compound	symmetry	functional	remark	incompressibility [GPa]	experimental value
Ga2Al2PSb3	Pm	MACE-MPA-0+D3(BJ) (machine-learned potential)	-	63	-
Al2Pt3Co3	Fmmm	EAM (force field)	doubtful: it relaxed to a cell whose proportions differ from the given one's by over 8%	197	-
NbWTa2P4	P3m1	SevenNet-l3i5 (machine-learned potential)	-	229	-
NiCoMn2Ge2	P-6m2	MACE-MPA-0 (machine-learned potential)	-	134	-
AlGa2In3Sb6	P3m1	PET-MAD-S 1.6 (machine-learned potential)	-	46	-
PtCoB	Ima2	MACE-MPA-0 (machine-learned potential)	-	256	-
ZnSn3Te4	Pm-3m	SevenNet-0 (machine-learned potential)	-	37	-
ordered In0.625Sc0.375N	P-42m	SevenNet-l3i5 (machine-learned potential)	-	126	-
wurtzite gallium phosphide	P63mc	RPBE	-	71	GaP (F-43m): bulk modulus = 88 GPa (293 K)
Sn3ScAs4	Pm-3m	DFT-PBE	-	70	-
AlPtNb6	Pm-3	MACE-MPA-0 (machine-learned potential)	-	175	-
magnesium metagermanate ilmenite	-	rigid-ion Morse (force field)	-	188	bulk modulus = 187 GPa (ilmenite structure, isothermal, pressure derivative assumed 4, static compression)
Hf2PbSrO6	Pmm2	MACE-MPA-0 (machine-learned potential)	-	149	-
ordered FeSn0.25Si0.75	R3	MACE-MPA-0 (machine-learned potential)	-	152	-
MgGeCSe	R3m	MACE-MPA-0 (machine-learned potential)	-	57	-
Cu2InGaO4	P-3m1	AM05+U	-	140	-